Calculations on the reaction Mo(NH3)Br* → Mo(NH2)Br* + H* on Mo/N-terminated β-Mo2N(001) with harmonic transition-state theory on optB88-vdW//rev-vdW-DF2 (remark: the same calculation in rev-vdW-DF2 missed its lab check on barriers; the program warned about an electronic state) yield a log10 k_b (s⁻¹ per site, unit coverages) at 300 °C of -1.9.

With harmonic transition-state theory on RPBE//rev-vdW-DF2, we obtain for the reaction HMe-amd* → Me-amd* + H* on Al/Rh-terminated RhAl(110) (HMe-amd: N,N'-dimethylacetamidine, Me-amd: N,N'-dimethylacetamidinate) a log10 k_b (s⁻¹ per site, unit coverages) at 300 °C of 3.3 and a log10 of the reactive sticking probability at 300 °C of -9.6.

With harmonic transition-state theory on r2SCAN+rVV10//rev-vdW-DF2, we obtain for the surface step CH3CH2OH* + F* → CH3CH2O* + HF* on the (110) face of tungsten (remark: the same calculation in rev-vdW-DF2 missed its lab check on barriers) a log10 k_b (s⁻¹ per site, unit coverages) at 300 °C of 9.9.

Calculations on H-H bond scission in adsorbed H2 to give 2 H* on Rh(111) with harmonic transition-state theory on RPBE//rev-vdW-DF2 (remark: it probably has a faster way to split) yield a log10 k_b (s⁻¹ per site, unit coverages) at 300 °C of 9.3 and a log10 of the reactive sticking probability at 300 °C of -0.1.